DFT results

| Compound | Symmetry | Case | Functional | Remark | Result |
|---|---|---|---|---|---|
| unsupported (011) nanosheet comprising 6 cationic layers of orthorhombic Pca21-ZrO₂ | - | polar axis c, with 3 H2O taken up on each face and 1 × (H⁺ taken off on the positive face and H⁺ added on the negative face) per 38 Å² cell | HSE06 on r2SCAN+rVV10 geometries | not checked against measurements; sensitive to the arrangement of H; the k-mesh can miss a band edge | electron affinity χ of the positively poled surface, referenced to the bulk conduction band minimum 1.75 eV; electron affinity E_vac − EC (bulk EC, surface with negative bound polarization charge) 1.38 eV |
| hydroxylated (101) face of α-cristobalite (SiO₂) bearing 4.9 Q³ silanols per nm² | - | etch step (*O)3Si(CH3) + HF(g) + H2O(g) → (*O)2SiF(CH3) + *OH + H2O(g) (HF breaking the Si-O back bond, with H2O as the proton's relay), 1.63 nm² cell | transition-state theory on HSE06-D3(BJ)//r2SCAN+rVV10 | r2SCAN+rVV10 missed its lab check on barriers; the products lie above the transition state | log₁₀ of the surface reaction rate constant k (s⁻¹) from the adsorbed state at 25 °C -17.1; log₁₀ of the surface reaction rate constant k (s⁻¹) from the adsorbed state at 250 °C -4.4; log₁₀ of the surface reaction rate constant k (s⁻¹) from the adsorbed state at 600 °C 2.4 |
| GaN(0001) with a full mixed monolayer on the first-layer Ga atoms (75% OH, 25% H₂O) | - | band of the O-H stretch of hydrogen-bonded OH2 bonded to Ga (the highest in wavenumber of 5 such; one mode per cell), 1.0 nm² cell | r2SCAN+rVV10 | the slab has an unscreened polarization field; rough for a hydrogen-bonded group | anharmonicity-corrected wavenumber (Morse model) 3038 cm⁻¹ |
| gas-phase dissociative electron attachment e⁻ + InMe(NEt2) → In(NEt2)⁻ + CH3 | - | - | PBE0-D3(BJ)//ωB97X-D3(BJ) | not checked against measurements | thermochemical reaction threshold ΔE(0 K) 0.60 eV |
| formation of the AsI₂⁺/O⁻ ion pair in electron collisions with free AsOI₂ molecules | - | - | r2SCAN-D4//ωB97X-D3(BJ) | not checked against measurements | thermochemical reaction threshold ΔE(0 K) 10.19 eV |
| clean AlN(10-10) surface | - | C atom (bonded to H and 2 C; one of 3 alike) of intact adsorbed RuCp2, coverage 1.08 per nm² | r2SCAN on r2SCAN+rVV10 geometries | partly dissociated, with a bond stretched by over 18% | initial-state Bader charge of C (no core hole) -0.15 e; Bader charge of C with the core hole (hole charge included) -1.22 e; Bader electrons gained by the adsorbate upon core-hole creation (overestimates the charge transfer) 0.23; peak-to-peak variation of the initial-state carbon 1s shift among like atoms 0.09 eV |
| theta-Al₂O₃ | - | Al monovacancy, charge -1, spin 1, on the Al site with 4 O at a mean 1.77 Å, about C2h symmetry, nucleus: O with 4 Al at 1.80 to 2.05 Å, 2.62 Å from the atom with the most spin, mean of 4 alike | hybrid DFT (HSE06) | - | isotropic ¹⁷O hyperfine constant A_iso -3.63 MHz; axial component of the ¹⁷O hyperfine tensor, (A∥ − A_iso)/2 -2.83 MHz; ¹⁷O nuclear quadrupole coupling e²Qq/h -0.97 MHz; EFG asymmetry parameter η 0.63; Voronoi spin population of the atom 0.029 electrons; s-projected spin magnetization within the atom's PAW sphere 0.001 electrons |
| the aqueous equilibrium [Si(OH)4] + C4H6O5 ⇌ [Si(C4H4O5)(OH)2(H2O)] + H2O | - | ligand, in any protonation state: L-malate | ωB97M-V/SMD//B3LYP-D4 with 12 explicit outer waters plus a DLPNO-CCSD(T) correction found without them | not checked against measurements, and ωB97M-V/SMD's mean absolute error on binding constants is 1.8 log units | log K at 25 °C -2.4 |
| otherwise H-covered 4H-SiC(000-1) | - | reaction SiH2(g) → SiH2* (addition to dangling bonds; the Si atom bridges the two sites) at two neighbouring top atoms (bare C and bare C), 0.98 nm² cell | rev-vdW-DF2//r2SCAN+rVV10 | not checked against measurements; a structure isn't fully relaxed | E(product) − E(separated reactants) -5.07 eV |
| In4AsP3 | P-43m | Ge on P's site, an ordered alloy | hybrid DFT (HSE06) | not checked against measurements | highest stable charge state 0.00 e; lowest stable charge state -1 e |
| F ligand loss on Al/Rh-terminated RhAl(110) (Al(N(CH₃)₂)F₂* → Al(N(CH₃)₂)F* + F*) | - | - | rev-vdW-DF2 | this method missed its lab check | ETS − EIS, with the adsorbed reactant as initial state 0.78 eV; Ea,app (from the gas-phase reactant) -1.64 eV |
| amorphous oxide of In and Zn in the atomic ratio 2:1 | - | O atom (bonded to 2 In and 1 Zn; to 3 In and 1 Zn without the defect; 1.82 Å from the defect) at an O vacancy holding one H (charge +1; as H on metal; the missing O was bonded to 3 In and 1 Zn; nearest metals Zn at 2.2 Å, In at 2.2 Å, In at 2.3 Å, In at 2.3 Å and Zn at 3.4 Å) | DFT (r2SCAN) | not checked against measurements; a learned potential made the glass; without the cell's charged background, about 0.2 eV higher per unit of positive charge; with the core hole its sign may differ | initial-state O 1s binding energy relative to the average for oxygen in the defect-free film -0.75 eV; initial-state O 1s core-level binding energy shift relative to the same atom in the defect-free structure -0.60 eV |
| clean silver (111) surface | - | ordered monolayer of the thiol C8H18S (R-SH → RS* + ½ H2, R = octyl), 5.56 molecules per nm², 2 per cell | optB88-vdW on rev-vdW-DF2 geometries | not checked against measurements; without the metal adatoms that real thiolates bind | energy of reaction per attached molecule starting from the unfunctionalised substrate and the gas (negative if downhill) -1.54 eV |
| ZrO₂:Gd,Si (P21/c monoclinic), Gd on 12.5% and Si on 6.25% of cation sites, compensating vacancies on 3.12% of O sites | - | stress-free, one quasi-random Zr26Gd4Si2O62 cell | DFT (LDA) | not checked against measurements | average high-frequency dielectric constant ε∞ 5.00 |
| OH-terminated amorphous TiO₂ (4.1 OH nm⁻²) | - | reaction [C5H7O2]* + Hf(NMe2)4 → NMe2* + [C5H7O2]Hf(NMe2)3* (Hf(NMe2)4 = tetrakis(dimethylamido)hafnium) at a full inhibitor layer of acetylacetone (enol) (bound by Hacac + OH* → C5H7O2* + H2O; 2.0 per nm²), less one molecule per cell,, 1.46 nm² cell | optB88-vdW//r2SCAN+rVV10 | not checked against measurements; from a constrained structure, not a true saddle; one patch of a glass that a learned potential made | apparent barrier (transition state vs. separated reactants) -0.56 eV; activation barrier from the adsorbed state 1.35 eV |
| the gas-phase dissociative electron attachment e⁻ + InMeBr2 → InBr2 + CH3⁻ | - | - | CCSD(T)//ωB97X-D3(BJ) | not checked against measurements | thermochemical reaction threshold ΔE(0 K) 2.57 eV |
| bare Pnma-NiSi(010) (shortest cell edge along b) | - | Cl atom (in C2H6ClSi; bonded to Si, and to Ni of the surface) of reacted SiMe2Cl2 (split into C2H6ClSi (on Ni and Si) and Cl (on Si)), coverage 0.89 per nm² | r2SCAN+rVV10 | the thin slab distorts; the surface is metastable, as it has a lower form; other products may be lower | Cl–Si bond length 2.17 Å; Cl–Ni(surf) bond length 2.42 Å; perpendicular height above the outermost heavy atom of the adsorbate-free substrate 2.5 Å |
| pristine Ru(0001) | - | reaction MoO2Cl2 → MoO2Cl* + Cl* at a full inhibitor layer of acetic acid (bound by AcOH → C2H3O2* + ½ H2; 7.6 per nm²), 1.57 nm² cell, gas at 10 Pa | transition-state theory on rev-vdW-DF2//r2SCAN+rVV10 | not checked against measurements; the adsorbed precursor is ionized, so this holds only at about one per cell; the inhibitors move aside, over an unknown barrier; the product can fall back, so it assumes a further step that takes 1 s; with estimated vibrations | lg(r_net / s⁻¹) per site, competing pathways excluded, T = 250 °C -17.7; lg(r_net / s⁻¹) per site, competing pathways excluded, T = 400 °C -16.8; lg(r_net / s⁻¹) per site, competing pathways excluded, T = 550 °C -16.2 |
| free pair of neutral beryllium and calcium atoms | - | lowest electronic state found, positive if the Ca end is positive | scalar-relativistic r2SCAN | - | electric dipole moment μ(r = 2.2 Å) 2.13 D; electric dipole moment μ(r = 2.4 Å) 2.61 D; electric dipole moment μ(r = 2.6 Å) 3.04 D; electric dipole moment μ(r = 2.8 Å) 1.44 D |
| SiO2 on Si3N4 (model 2) | - | Si atom (bonded to 3 N at 1.69 to 1.73 Å and 1 O at 1.81 Å; 0.0 Å from the defect's centre; 2.0 Å into the amorphous Si3N4 from the interface) at a Si dangling bond (backed by three N) (charge +1; 2.0 Å into the amorphous Si3N4 from the interface) in a stack | hybrid DFT (HSE06) | one small model of the interface | q_Si (IAO, ground state) 1.56 e |
| HfZrO₄ | Pc, no. 7 | F-Si pair (F(O)–Si(Hf)), polar orthorhombic phase, Hf and Zr in alternate (001) planes, charge +1, on the O site with 2 Hf at 2.04 to 2.13 Å and 1 Zr at 2.17 Å, atom: Si with 4 O at 1.62 to 1.71 Å and 1 Zr at 2.93 Å, part of the defect | DFT (r2SCAN) | - | ground-state partial charge on silicon from Bader analysis 3.17 e |
| clean Cu(111) surface versus an a-Al₂O₃ surface with 7.2 OH groups per nm² | - | initial uptake of methoxo(methyl)bis(methylcyclopentadienyl)hafnium with no inhibitor, precursor at 10 Pa | transition-state theory on rev-vdW-DF2//r2SCAN+rVV10 (no better than guessing on published processes) | this method missed its lab check on sticking probabilities; first steps on ideal surfaces, not a film's selectivity; one patch of a glass that a learned potential made; the limits are for a further step that takes 1 s or no time; the slab has a lower form; this approach missed its lab check on selectivity; uptake on Cu(111) may be too high | lower bound on the orders of magnitude by which uptake is faster on Cu(111) than on Al₂O₃ at 150 °C -8.4; lower bound on the orders of magnitude by which uptake is faster on Cu(111) than on Al₂O₃ at 250 °C -6.4; lower bound on the orders of magnitude by which uptake is faster on Cu(111) than on Al₂O₃ at 350 °C -5.1; log10(uptake rate on Cu(111) / uptake rate on Al₂O₃) at 150 °C, upper limit -0.2; log10(uptake rate on Cu(111) / uptake rate on Al₂O₃) at 250 °C, upper limit 0.3; log10(uptake rate on Cu(111) / uptake rate on Al₂O₃) at 350 °C, upper limit 0.5 |
| gaseous W(PF3) | - | name: (trifluorophosphine)tungsten | PBE0-D3(BJ)//ωB97X-D3(BJ) | not checked against measurements; a ground state's spin is unsure; lacks the spin-orbit correction | anion vertical detachment energy 1.98 eV |
| w-AlN:B with B at 16.7% of cation sites | - | (0001) film at +3% biaxial strain, one quasi-random Al40B8N48 cell, single domain | DFT (LDA) | the same calculation in r2SCAN+rVV10 missed its lab check | effective piezoelectric coefficient d33,f of a clamped film along the film normal 7.72 pm/V |